Computed values

- F-43m 3C-SiC with Sb impurities filling 6.25% of the Si sites (N_Sb = 3.0×10²¹ cm⁻³), neutral dopants on a regular lattice, r2SCAN cell of the dopant-free crystal, SOC off: r²SCAN (remark: not checked against measurements) mean energy of the Sb s level in the conduction band (above the valence band edge) 4.79 eV, bottom of the Sb s level in the conduction band (above the valence band edge) 4.22 eV, top of the Sb s level in the conduction band (above the valence band edge) 5.18 eV, filling of the Sb s level in the conduction band 0.0 %, share on Sb of the Sb s level in the conduction band 34 %